Task: estimate the r2SCAN shifted to the HSE06 gap result for ilmenite-type VCuO3 (#148).
Answer: theoretical absorption edge offset above Eg 0.03 eV, direct optical absorption onset E_onset at 10 μm⁻¹ 1.62 eV, direct-transition absorption coefficient α(589 nm) 72 per μm and limiting efficiency of a 0.5-micrometre-thick solar cell based on the direct absorption spectrum 31.1 %

Q: What does r2SCAN+rVV10 shifted to the HSE06 gap give for VAgP2S6 (#13)?
A: The theoretical absorption edge offset above Eg is 0.12 eV, the direct optical absorption onset E_onset at 10 μm⁻¹ is 1.78 eV, the direct-transition absorption coefficient α(589 nm) is 8.7 per μm and the limiting efficiency of a 0.5-micrometre-thick solar cell based on the direct absorption spectrum is 27.1 %.

Task: estimate the r2SCAN shifted to the HSE06 gap result for CuLuBaSe2S (#63).
Answer: theoretical absorption edge offset above Eg 0.77 eV, direct optical absorption onset E_onset at 10 μm⁻¹ 3.75 eV, direct-transition absorption coefficient α(589 nm) 0.00 per μm and limiting efficiency of a 0.5-micrometre-thick solar cell based on the direct absorption spectrum 7.4 %

Q: What does r2SCAN+rVV10 shifted to the HSE06 gap give for CrCeBa3S6 (#167)?
A: The theoretical absorption edge offset above Eg is 0.04 eV, the direct optical absorption onset E_onset at 10 μm⁻¹ is 2.77 eV, the direct-transition absorption coefficient α(589 nm) is 0.00 per μm and the limiting efficiency of a 0.5-micrometre-thick solar cell based on the direct absorption spectrum is 10.6 %.

Task: estimate the r2SCAN+rVV10 shifted to the HSE06 gap result for BiSeI (#11).
Answer: theoretical absorption edge offset above Eg 0.37 eV, direct optical absorption onset E_onset at 10 μm⁻¹ 2.72 eV, direct-transition absorption coefficient α(589 nm) 0.22 per μm and limiting efficiency of a 0.5-micrometre-thick solar cell based on the direct absorption spectrum 15.0 %

Task: estimate the r2SCAN+U shifted to the HSE06 gap result for Ti2UPaO8 (#1).
Answer: theoretical absorption edge offset above Eg 0.02 eV, direct optical absorption onset E_onset at 10 μm⁻¹ 2.10 eV, direct-transition absorption coefficient α(589 nm) 10 per μm and limiting efficiency of a 0.5-micrometre-thick solar cell based on the direct absorption spectrum 29.4 %

Q: What does r2SCAN+U shifted to the HSE06 gap give for Fe23O25 (#2)?
A: The theoretical absorption edge offset above Eg is 0.09 eV, the direct optical absorption onset E_onset at 10 μm⁻¹ is 1.85 eV, the direct-transition absorption coefficient α(589 nm) is 7.6 per μm and the limiting efficiency of a 0.5-micrometre-thick solar cell based on the direct absorption spectrum is 28.7 %.

Task: estimate the r2SCAN+rVV10 shifted to the HSE06 gap result for C10H5F3N4S (#2).
Answer: theoretical absorption edge offset above Eg 0.09 eV, direct optical absorption onset E_onset at 10 μm⁻¹ 3.50 eV, direct-transition absorption coefficient α(589 nm) 0.00 per μm and limiting efficiency of a 0.5-micrometre-thick solar cell based on the direct absorption spectrum 2.3 %

Q: What does r2SCAN shifted to the HSE06 gap give for MgAlNpO6 (P-31c)?
A: The theoretical absorption edge offset above Eg is 0.18 eV, the direct optical absorption onset E_onset at 10 μm⁻¹ is 3.80 eV, the direct-transition absorption coefficient α(589 nm) is 0.00 per μm and the limiting efficiency of a 0.5-micrometre-thick solar cell based on the direct absorption spectrum is 6.9 %.

Task: estimate the r2SCAN+U+rVV10 shifted to the HSE06 gap result for NaHg2MnCl8 (P-1).
Answer: theoretical absorption edge offset above Eg 0.24 eV, direct optical absorption onset E_onset at 10 μm⁻¹ 3.06 eV, direct-transition absorption coefficient α(589 nm) 0.00 per μm and limiting efficiency of a 0.5-micrometre-thick solar cell based on the direct absorption spectrum 14.3 %

Q: What does r2SCAN+U shifted to the HSE06 gap give for Cr2Ca3O8 (#5)?
A: The theoretical absorption edge offset above Eg is 0.02 eV, the direct optical absorption onset E_onset at 10 μm⁻¹ is 2.36 eV, the direct-transition absorption coefficient α(589 nm) is 0.00 per μm and the limiting efficiency of a 0.5-micrometre-thick solar cell based on the direct absorption spectrum is 11.2 %.

Q: What does r2SCAN shifted to the HSE06 gap give for CdPd2P2O8 (#70)?
A: The theoretical absorption edge offset above Eg is 0.43 eV, the direct optical absorption onset E_onset at 10 μm⁻¹ is 4.01 eV, the direct-transition absorption coefficient α(589 nm) is 0.00 per μm and the limiting efficiency of a 0.5-micrometre-thick solar cell based on the direct absorption spectrum is 3.8 %.